Simulation summary

Crystal  Method  Remark  Density [g/cm³]
amorphous Hf70Y30 oxynitride with 40% N  r2SCAN+rVV10  a learned potential made the glass  8.39
amorphous W61Si39  r2SCAN  a learned potential made the glass  13.7